Calculated properties

Formula; Case; Method; Remark; Electronic energy of the intermediate relative to the separated reactants (with the bond whole and a new group other than water on the metal) [kJ/mol]; Electronic energy of the second transition state relative to the separated reactants (Mo-O breaks and H transfer) [kJ/mol]; Electronic energy of the product complex relative to the separated reactants [kJ/mol]
aqueous-phase scission of the molybdenum–oxygen bond in MoO2(OH)-OMoO2OH (a molecular model for MoO3) by the F⁻ ion; 3 added explicit waters, c(etchant) = 1 mol/L, via initial addition of the new group to the metal; ωB97M-V/SMD//B3LYP-D4; "this method missed its lab check; includes the metal's uptake of water; the metal may hold too few waters; forms with a further bridge, which can be much lower, were left out"; -141.4; -87.3; -122.7